First-principles data

When inward migration of atomic oxygen at the (100) surface of copper (oxygen at 1.7 atoms per nm², moving from its lowest energy minimum at depths up to 2.15 Å to its lowest at depths of 2.15 to 4.3 Å) is calculated with rev-vdW-DF2, the overall classical barrier height (ZPE excluded) is 0.29 eV, the ZPE-corrected barrier minus uncorrected barrier is -0.01 eV and the pre-exponential factor at 300 °C is 6.1e+12 s⁻¹. We ran HSE06 on r²SCAN geometries on an O atom (of a hydroxyl; neighbours Zn at 1.99 Å (which has 4 O), Ga at 2.10 Å (5 O); H at 0.981 Å; 0.98 Å from the defect) at interstitial H (charge -1; as a hydroxyl; nearest metals Zn at 2.3 Å, Ga at 2.4 Å, Ga at 2.4 Å, In at 2.8 Å and In at 3.2 Å) in amorphous In-Ga-Zn-O (In:Ga:Zn = 1:3:2) (remark: such values missed their lab check; a learned potential made the glass; metals trap two of the electrons, and in HSE06 such forms are almost never as stable as charge +1; includes a lasting rearrangement of the glass) and found that its ¹⁷O quadrupolar coupling constant C_Q is -5.17 MHz and its EFG asymmetry parameter η is 0.76. We ran LAK on r²SCAN geometries on an O atom (bonded to 4 Ga at 1.94 to 2.30 Å) in amorphous form of Ga$_{2}$O$_{3}$ (pristine structure from quench run 1) (remark: such values missed their lab check; a learned potential made the glass) and found that its ¹⁷O quadrupolar coupling constant C_Q is -3.43 MHz. When CH$_{2}$CHCHCH$_{2}$(ads) on Ru(10$\bar{1}$5) (in-plane cell area 1.35 nm²) is calculated with rev-vdW-DF2 (remark: at best metastable in rev-vdW-DF2; a forced packing, past saturation), the Φ at 5.2 adsorbates per nm² is 3.79 eV and the mean Bader charge per adsorbate at 5.2 per nm² is -0.45 e. When the etch step (*N)2(*NH)Si(NH2) + HF(g) → (*N)2SiF(NH2)···*NH2 (HF adding across the Si-N back bond (to *NH)) on a-Si$_{3}$N$_{4}$ with 4.3 NH$_{2}$/nm² and 4.3 NH/nm² (at the Si that starts bonded to N at 1.71, N at 1.71, N at 1.81 and N at 1.85 Å, 1.16 nm² cell) is calculated with RPBE//r²SCAN+rVV10 (remark: r2SCAN+rVV10 missed its lab check on barriers; a lower path may exist; its edge-sharing tetrahedra may be unusually reactive; one patch of a glass that a learned potential made; one site of one small amorphous model; the surface is metastable, as it has a lower form), the ΔE‡ relative to the adsorbed reactants is 1.64 eV and the transition-state energy minus the sum of the isolated reactant energies is 1.08 eV. We ran rev-vdW-DF2 on the Si-terminated C49-TiSi$_{2}$(021) slab (cell edges a < c < b) with adsorbed SiCl$_{2}$ and found that its ΔZPVE on adsorption is 0.05 eV, its adsorbate net charge from Bader charge analysis is -0.19 e, its work function shift on adsorption at 1 adsorbate per 1.36 nm² is 0.17 eV and its top harmonic vibrational frequency of the adsorbed species is 490 cm⁻¹. We ran rev-vdW-DF2 on the Ag_Ir defect 2.3 Å beneath the Al/Ir-terminated (110) surface of IrAl (remark: this method missed its lab check on pure metals) and found that its reaction energy ΔE for host + Ag(s) → Ag-substituted host + Ir(s) is 1.58 eV and its solute segregation energy (zero at the corresponding site 4.4 Å deep, negative where this site is more stable) is -0.58 eV. When TaCl$_{5}$/a-SiO$_{2}$ (dried surface, strained exposed Si, 1.4 free OH nm⁻²) (intact molecule, surface coverage 0.69 nm^-2) is calculated with r²SCAN+rVV10 (remark: one small patch, and a learned potential made the glass; the surface is metastable, as it has a lower form; at best metastable, as a reacted form is lower in r2SCAN+rVV10; a bond of the surface opens), the surface deformation energy is 2.08 eV, the adsorbate contribution to the deformation energy is 1.00 eV, the interaction energy of the strained adsorbate and surface in the distortion/interaction analysis is -4.39 eV, the change in nonlocal dispersion energy on adsorption is -0.58 eV, the ΔZPVE upon adsorption is 0.02 eV and the top harmonic vibrational wavenumber of the adsorbate is 423 cm⁻¹.